Q: What does r2SCAN give for tetragonal InGePN₄ (space group I4̄, no. 82)?
A: The density is 5.25 g/cm³ and the cohesive energy is 4.36 eV/atom.

Task: estimate the r²SCAN+rVV10 result for rhombohedral Li₅AuBi₂ (space group R3̄m, no. 166).
Answer: formation energy -0.48 eV per atom